DFT results

Formula; Symmetry; Theory; Calculated bandgap energy [eV]
BiPt2Sn; Pmmn, No. 59; r2SCAN+rVV10; 0.00